| crystal | symmetry | system | theory | remark | result |
|---|---|---|---|---|---|
| triclinic LiW2O4Br5 | P-1 | temperature: 300 | Boltzmann equation in r2SCAN+rVV10 | - | direction-averaged lattice thermal conductivity κL at 300 K from dispersion-corrected r2SCAN 1.91 W/(m·K); mean relative phonon linewidth at 300 K (BTE, r2SCAN) 7.10 %; fractional contribution of intermode tunnelling to κph at T = 300 K from the phonon Boltzmann equation in r2SCAN 18.00 % |
| Pt3HfO8 | P2/m | - | r²SCAN | - | net magnetic moment μ 0.00 μB/atom |
| monoclinic Li6C3Cl2 | C2/m | - | GGA-PBEsol | - | crystal density 1.52 g/cc; energy relative to the most stable decomposition products 70 meV atom⁻¹ |
| tetragonal BC2P | I-42d | temperature: 300, grain: 20 | r²SCAN | - | lattice thermal conductivity along the c axis at 300 K (BTE, r2SCAN) 408.42 W/(m·K) |
| tetragonal CaNb5In4 | P4/mmm | spin-orbit: if heavy | r²SCAN | - | r2SCAN logarithmically averaged phonon energy ħω_log, with the spin-orbit coupling correction if any 11.8 meV; intrinsic London penetration depth from r²SCAN, with any correction for spin-orbit coupling 78 nm; intrinsic coherence length ξ0 (r²SCAN, SOC-corrected where applicable) 76 nm; r2SCAN pairing gap variation over the Fermi surface, with spin-orbit correction if any 38 %; λ × mean-squared phonon energy from r2SCAN (SOC correction included, if any) 185 meV²; Bc(0 K) 43 mT |
| Tl3TaSe2 | R3m | - | r2SCAN+rVV10, from the optical spectrum | - | free-carrier plasma frequency ωp 5.04 eV |
| trigonal Se3S | P3121 | temperature: 600, bands: hse06, carriers: holes, doping: 19 | perturbation theory (r2SCAN) | - | high-frequency dielectric constant used as input to AMSET 6.8 |
| monoclinic NaSi2As3 | Cc | - | r²SCAN | - | crystal density 3.62 g/cc; energy relative to the most stable decomposition products 130 meV atom⁻¹; cohesive energy 3.32 eV atom⁻¹ |
| rhombohedral ZnGaON | R3m | - | G0W0 with spin-orbit coupling | - | calculated electronic band gap 2.84 eV |
| rhombohedral SbTe3 | R-3m | - | rev-vdW-DF2 | - | crystal density 6.41 g/cc; energy relative to the most stable decomposition products 20 meV atom⁻¹; total DOS at the Fermi energy 0.00 per eV per atom |
| rhombohedral ZrNb8 | R-3 | - | r²SCAN | - | calculated electronic band gap 0.00 eV |
| orthorhombic ZrW2N4 | Pnnm | (010)-oriented surface | r²SCAN | - | surface energy γ 2.12 J m-2 |
| orthorhombic RhPTe | Pbca | - | r²SCAN | - | crystal density 7.61 g/cc; energy relative to the most stable decomposition products -5 meV atom⁻¹; cohesive energy 4.31 eV atom⁻¹ |
| monoclinic Na2PbNiO4 | C2/c | - | r²SCAN | - | bulk modulus B 98 GPa |
| Tl2CdSiTe4 | I-42m | - | r²SCAN | - | net magnetic moment μ 0.00 μB/atom |
| tetragonal TaMo | P4/nmm | (103)-oriented surface | r²SCAN | - | surface energy γ 3.12 J m-2 |
| Hf2V2O9 | C2/m | - | r2SCAN+U | - | formation energy from the elements -3.05 eV atom⁻¹ |
| tetragonal LuIrSi3 | I4mm | - | r²SCAN | - | formation energy from the elements -0.74 eV atom⁻¹ |
| HgZnBe2Te4 | Pmm2 | carriers: both | HSE | - | min[E_VB1(k) − E_VB2(k)] for the top two valence bands near the VBM (HSE06) 0.13 eV; heavier of the HSE06 electron and hole DOS masses 0.31 m_e |
| orthorhombic BaCu2O4 | Cmmm | - | r2SCAN+rVV10 with independent particles and HSE06's gap, where absorption reaches 1 per μm | by direct transitions alone, 0.53 eV above the indirect gap | optical absorption edge taken at α = 1 μm⁻¹ 3.19 eV |
| LiMg6Ga3 | P63mc | - | r²SCAN | - | bulk modulus B 45 GPa |
| Ti5In2C3 | R-3m | - | GGA-PBEsol | - | phonon-limited electrical resistivity at 300 K in the lowest-resistivity direction 9.65 micro-ohm cm; maximum-to-minimum directional resistivity ratio 6.81; phonon-limited electrical resistivity at 77 K from the Ziman formula 1.18 micro-ohm cm; phonon-limited (1/ρ)(dρ/dT) at T = 300 K 0.439 % per K; Drude transport lifetime τtr at T = 300 K 32.4 fs; PBEsol plasma energy 3.35 eV |
| trigonal DySi3O | P-3m1 | - | r2SCAN+rVV10 | 4f moments left out | net magnetic moment μ 0.00 μB/atom |
| HfOS | R3m | - | r2SCAN+rVV10 | - | net magnetic moment μ 0.00 μB/atom |